Simulation summary

r²SCAN gives the (11-20) surface plane of Cu2 Ga3 La1 (#191) a γ_surf of 1.1 J/m^2.